* Ni2CuAl2(11-20) surface (space group R3m), film 8.0 angstroms in thickness: r2SCAN meta-GGA work function Φ 4.4 eV
* Y5ZrN6(010) surface (space group C2/m), film 15.3 angstroms in thickness: r2SCAN meta-GGA work function Φ 2.5 eV
* Sc4AgCu2Ga(10-10) surface (space group R-3m), film 4.0 angstroms in thickness: r2SCAN+D3(BJ) work function Φ 3.3 eV
* BaAu3Ge, (100) film, thickness ≈ 12 Å, indices referred to the ordered cell: rev-vdW-DF2 work function Φ 4.0 eV
* VTe5, bromine at the tellurium position (6-fold site) in a sheet, 1 in every 30 substituted: DFT (PBEsol) (remark: doubtful) work function Φ 4.4 eV
* MgZrSe2 (space group P63/mmc), (11-20) surface, 9.3 Å film: DFT-LDA work function Φ 3.9 eV
* Sc3Pd2Zn3(10-10) surface (space group P-62m), film 17.9 angstroms in thickness: HSE06 hybrid DFT work function Φ 3.3 eV
* VSn3SSe7 (space group Pm), sheet, 2-layer: rVV10 work function Φ 5.7 eV
* Pd2Au6Al, (100) film, about 14 Å thick, orientation given in the ordered crystal's axes, with platinum in place of the outermost gold: AM05 work function Φ 5.1 eV
* Pd5Au4Ag2 (space group P-1), (100) surface, 9.5 Å film: r2SCAN meta-GGA work function Φ 5.0 eV
* Pd3Cu(0001) surface (space group P6_3/mmc), film 11.1 angstroms in thickness: PBEsol+SOC work function Φ 5.3 eV
* LaPt4CuGa2 (space group R-3m), (11-20) surface, 8.5 Å film: BEEF-vdW work function Φ 4.6 eV
* BaCu2P2 (space group P4/nmm), (100) surface, 6.3 Å film: vdW-DF-cx work function Φ 3.5 eV
* Y3GeTe2 (space group P-3m1), (11-20) surface, 8.5 Å film: SCAN+rVV10 work function Φ 3.4 eV
* V7Co6, (10-11) film, around 8 angstroms thick, outermost cobalt swapped out for iron: BEEF-vdW (remark: doubtful: the cells may differ in a second way, such as a distortion that only some of them made, so their differences needn't come from the stated change) work function Φ 4.5 eV
* Ta4Mo (space group R-3m), (0001) surface, 14.1 Å film: MS0 work function Φ 3.6 eV
* Mo8Ru(110) surface (space group I4/mmm), film 13.2 angstroms in thickness: DFT (PBEsol) work function Φ 4.9 eV
* NiSe2 (space group P-3m1), sheet, 3 layers: r2SCAN+D3(BJ) work function Φ 5.2 eV
* MoCoNi2(100) surface (space group I4/mmm), film 7.0 angstroms in thickness: DFT-LDA work function Φ 5.0 eV
* CsRbAuP(010) surface (space group Ama2), film 11.4 angstroms in thickness: r2SCAN meta-GGA work function Φ 2.0 eV
* TiNbMo(11-20) surface (space group P3m1), film 11.2 angstroms in thickness: rVV10 work function Φ 4.7 eV
* MgTiIrGa(110) surface (space group F-43m), film 6.6 angstroms in thickness: r2SCAN+D3(BJ)+SOC work function Φ 4.1 eV
* La4In2O(100) surface (space group I4/mmm), film 12.2 angstroms in thickness: HSE03 work function Φ 2.7 eV
* IrB(010) surface (space group Pnma), film 3.8 angstroms in thickness: r2SCAN meta-GGA work function Φ 5.1 eV
* ordered Hf0.5Zr1.5Au(110) surface (space group P4mm), film 9.2 angstroms in thickness: HSE06 hybrid DFT work function Φ 3.8 eV
* TiAu3Zn3(0001) surface (space group R-3), film 12.0 angstroms in thickness: DFT (PBEsol) work function Φ 4.1 eV
* PtNi3Al6 (space group P3m1), (11-20) surface, 8.1 Å film: HSE06 hybrid DFT work function Φ 4.8 eV
* MnAgZn(110) surface (space group P4/nmm), film 7.9 angstroms in thickness: DFT (PBEsol) work function Φ 4.7 eV
* Ti2TaW2Mo4 (space group C2/m), (001) surface, 13.4 Å film: HSE06 hybrid DFT work function Φ 4.6 eV
* Co3PtNi2(11-20) surface (space group P3m1), film 7.7 angstroms in thickness: HSEsol (remark: doubtful: the run may have ended in a false, metastable or unconverged electronic or spin state) work function Φ 4.5 eV
* CaMgLa2(110) surface (space group P4mm), film 5.2 angstroms in thickness: BEEF-vdW work function Φ 2.9 eV
* TaMo (space group P4/nmm), (100) surface, 9.6 Å film: DFT-LDA work function Φ 3.5 eV